compound & symmetry & functional & remark & E$_{form}$ [eV atom⁻¹] \\
\hline
tetragonal Bi2 S1 Sc2 Tl2 & I4/mmm & r2SCAN & doubtful: it includes the strain energy of another functional's geometry & -0.78 \\
trigonal C8 Si5 Zr3 & P3m1 & r2SCAN & - & -0.14 \\
orthorhombic Co2 In1 Ni2 U1 & C222$_1$ & HSE06 & doubtful: it includes the strain energy of another functional's geometry & 0.10 \\
cubic Mo1 Pd1 & Pm$\bar{3}$m & PET-OMAD-S (machine-learned potential) & - & 0.44 \\